Calculated properties

Calculations on Zn2SeTe (P-4m2) with DFT (PBE) yield a m<sub>h</sub>* (harmonic average over directions) of 0.181 m_e.